Simulation summary

MACE-MPA-0 (machine-learned potential) gives a substitutional Cd impurity at the Ag site in tetragonal Sr₂Ir₃AgSn₄ in P4̄m2 (1 in 4) a substitution energy E_sub of 0.31 eV. r2SCAN predicts that a neutral In vacancy in AuInSb in P3m1 (27-atom cell, from the pure elements) has an E_form of 0.96 eV. HSE06+D3 predicts that a sheet of NbS2F2 in P-1 (1 layer) has a cleaving energy of 0.22 J m-2. r2SCAN predicts that a neutral vacancy on the Rh sublattice in orthorhombic Ru₃Rh₂CoAl₆ in Immm (24-atom cell, from the pure elements) has an E_form of 3.09 eV. mBEEF predicts that tetragonal ZrPdAg(110) in I4mm (4.9 Å film) (remark: doubtful: it includes the strain energy of another functional's geometry) has an E_surf of 1.28 J m-2. PBEsol predicts that a substitutional Hg impurity at the Al site in cubic Ir₇Al in Fm3̄m (1 in 4) has a D(E) averaged from about 0.4 eV below to about 0.4 eV above EF of 0.815 states/eV per atom. r²SCAN+D3(BJ) predicts that monoclinic ordered HfS₁.₂₅Te₀.₇₅ in Pm has a D(E) averaged from about 0.4 eV below to about 0.4 eV above EF of 0.113 states/eV per atom. r2SCAN predicts that a neutral vacancy on the Cu sublattice (site 1 of 3) in tetragonal Ba₂Cu₄SnSb₃ in P4̄m2 (30-atom cell, from the pure elements) has an E_form of 0.20 eV.